DFT results

A Ga atom (bonded to 4 O; 3.14 Å from the defect) at an O vacancy (charge +2; the missing O was bonded to 1 In, 2 Ga and 1 Zn; nearest metals In at 2.3 Å, Zn at 2.4 Å, Ga at 2.6 Å, Ga at 2.7 Å and Ga at 3.1 Å) in a-In–Ga–Zn–O with cation ratio In:Ga:Zn = 3:2:1 was studied in LAK on r²SCAN geometries (remark: such values missed their lab check; a learned potential made the glass), where its quadrupole coupling C_Q of ⁷¹Ga equals 24.0 MHz.
Within DFT (r2SCAN), a Ga atom (bonded to 4 O; 2.85 Å from the defect) at an O vacancy holding two H (charge +2; as one H on metal and a hydroxyl; the missing O was bonded to 2 Ga; nearest metals Ga at 1.8 Å, Ga at 2.0 Å, Ga at 2.7 Å, In at 3.3 Å and In at 3.5 Å) in amorphous oxide of In and Ga in the atomic ratio 1:2 (remark: such values missed their lab check; a learned potential made the glass) is found to have a quadrupole coupling C_Q of ⁷¹Ga of 21.2 MHz and a field-gradient asymmetry η of 0.84.